Within vdW-DF-cx, the Sb$_{Zn}$ defect (next to 2 Br and 2 Cl) in Zn$_{2}$Cl$_{3}$Br (Pmm2) (1 in 8) is found to have a cell spin magnetic moment of 1 Bohr magnetons and a highest spin magnetic moment among all atomic sites of 0.727 Bohr magnetons.

Within r2SCAN, Ti$_{2}$Ge (P-62m) is found to have an E$_{form}$ of -0.68 eV/atom.

Within PET-MAD-S 1.6 (machine-learned potential), LuTlPo2 (R-3m) is found to have an elastic stiffness c44 of 19.41 GPa, a ν$_{H}$ of 0.243, a longitudinal sound speed in the polycrystalline material of 2.364 km s⁻¹, a speed of sound (shear waves, polycrystal) of 1.377 km s⁻¹ and a Debye characteristic temperature from elastic data of 137.0 K.

Within r²SCAN-L, Nb$_{2}$RhCo (P4/mmm) (remark: doubtful: it includes the strain energy of another functional's geometry) is found to have an E$_{form}$ of -0.20 eV/atom.

The (100) surface of RuZn3 (I4/mmm) (7.4 Å film) was studied in HSE06, where its DOS within ~0.2 eV of E$_{F}$ equals 0.417 states/eV per atom.

Cd$_{2}$Zn$_{5}$S$_{5}$Se$_{2}$ (R3m) was studied in PET-OMat-S (machine-learned potential), where its elastic stiffness c44 equals 22.29 GPa and its ν$_{H}$ equals 0.308.

Ti$_{2}$CrIr (P4/mmm) was studied in HSE03, where its DOS within ~0.4 eV of E$_{F}$ equals 0.732 states/eV per atom.

A thin (100)-oriented layer of SrZn$_{2}$As$_{2}$ (about 8 Å thick (on the ordered crystal's own axes), with Sb for the outermost As) was studied in SG4, where its DOS within ~0.2 eV of E$_{F}$ equals 0.344 states/eV per atom.

Within HSE06, the neutral Bi$_{Te}$ defect (site 3 of 4) in MnBi$_{2}$Te$_{4}$ (P-1) (28-atom cell, from the pure elements) (remark: not the ground state; doubtful: it includes the strain energy of another functional's geometry) is found to have a defect formation energy of 1.31 eV.

The neutral O$_{i}$ defect in PtNb$_{2}$Se$_{6}$ (C2/m) (27-atom cell, from the pure elements) was studied in rVV10, where its defect formation energy equals -0.75 eV.

A neutral Ga-on-Al antisite in Hf4GaAlN2 (P-6m2) (32-atom cell) was studied in PBEsol, where its DOS within ~0.4 eV of E$_{F}$ equals 0.321 states/eV per atom.

Ni4Al (Imma) was studied in PBEsol, where its E$_{form}$ equals -0.28 eV/atom.

Within EAM (force field), PdAu$_{4}$Ag$_{3}$ (I4/mmm) is found to have a wavenumber of the lowest-lying optical phonon at the Brillouin zone centre (negative if imaginary) of 59.74 cm^-1.

The (001) surface of Mn2VS4 (C2/m) (15.6 Å film) was studied in HSE06, where its DOS within ~0.2 eV of E$_{F}$ equals 0.237 states/eV per atom, its spin polarisation near the Fermi level equals 95.95 % and its highest spin magnetic moment among all atomic sites equals 3.861 Bohr magnetons.

WAlN$_{2}$ (P3m1) was studied in r2SCAN, where its a-axis length equals 3.017 angstrom, its cell parameter along the c axis equals 11.28 angstrom, its ρ equals 8.918 g/cc, its mean nearest-neighbour distance equals 1.897 angstrom and its minimum nearest-neighbour distance equals 1.840 angstrom.

Within LDA, an AgCu$_{7}$(100) slab (I4/mmm) (9.1 Å film) (remark: doubtful: it includes the strain energy of another functional's geometry) is found to have a surface energy σ of 1.77 J/m^2.

a MnFe$_{3}$Co$_{2}$(010) slab (Cmmm) (11.9 Å film) was studied in r2SCAN, where its surface energy σ equals 2.70 J/m^2.

Within r2SCAN, In substituting for W in tetragonal WO3 (P4/ncc) (12.5% In) is found to have an a-axis length of 5.394 angstrom, a cell parameter along the c axis of 7.901 angstrom, an average distance from the dopant site to its 5 nearest neighbors of 2.060 angstrom and a volume change per atom of 6.176 %.

Ag$_{2}$CdSiSeTe$_{3}$ (Cm) was studied in HSE06, where its E$_{form}$ equals -0.32 eV/atom.

a Ta$_{2}$Mo(100) slab (C2/m) (4.0 Å film) was studied in EAM (force field), where its surface energy σ equals 2.49 J/m^2.

The neutral V$_{Ag}$ defect in Cs$_{2}$AgAs (Cmcm) (32-atom cell, from the pure elements) was studied in r²SCAN+D4, where its defect formation energy equals 1.25 eV.

The neutral V$_{C}$ defect (site 2 of 4) in NbTi$_{5}$C$_{6}$ (P2/m) (24-atom cell) was studied in r²SCAN+SOC, where its DOS within ~0.4 eV of E$_{F}$ equals 0.250 states/eV per atom.

a ScPdGa(11-20) slab (P-6m2) (6.5 Å film) was studied in r2SCAN, where its surface energy σ equals 1.66 J/m^2.

Mg$_{3}$Zr$_{4}$ (I4/mmm) was studied in r2SCAN, where its DOS within ~0.4 eV of E$_{F}$ equals 0.718 states/eV per atom.